Relaxed structures from a DFT study of the gas-phase ligand exchange NiCp(NO) + AlH3 → NiH(NO) + AlH2Cp

They can include metastable forms and fragments. Learned potentials proposed many of the starting structures.

A free molecule (1 H, 1 N, 1 Ni and 1 O atoms, singlet), relaxed in ωB97X-D3(BJ):
4
pbc="F F F"
Ni 0.371 -0.122 -0.728
H -0.162 -0.31 -2.169
N 0.108 0.129 0.918
O -0.318 0.303 1.979

An intermediate (1 Al, 5 C, 8 H, 1 N, 1 Ni and 1 O atoms, singlet), relaxed in ωB97X-D3(BJ):
17
pbc="F F F"
Ni 0.544 1.232 0.629
C -0.533 -1.23 -0.783
H -0.366 -2.205 -1.254
C -1.496 -0.967 0.246
H -1.922 -1.716 0.915
C -1.758 0.407 0.278
H -2.457 0.911 0.947
C -1.009 1.03 -0.787
H -1.11 2.065 -1.122
C -0.231 0.034 -1.413
H 0.419 0.172 -2.278
N 1.568 2.563 0.88
O 2.575 3.133 0.903
Al 1.204 -1.401 0.445
H 2.492 -1.384 -0.49
H 1.106 -0.032 1.438
H 0.973 -2.613 1.446

The reactants' complex (1 Al, 5 C, 8 H, 1 N, 1 Ni and 1 O atoms, singlet), relaxed in ωB97X-D3(BJ):
17
pbc="F F F"
Ni 0.152 -0.261 0.86
C 1.238 1.458 0.216
H 2.315 1.576 0.33
C 0.577 0.862 -0.896
H 1.051 0.494 -1.806
C -0.835 0.888 -0.635
H -1.615 0.541 -1.312
C -1.032 1.5 0.637
H -1.992 1.655 1.127
C 0.246 1.852 1.16
H 0.433 2.327 2.123
N 0.278 -1.683 1.68
O 0.36 -2.694 2.219
Al -0.277 -2.023 -1.342
H -0.523 -1.269 -2.721
H -1.544 -2.596 -0.57
H 1.169 -2.628 -1.071
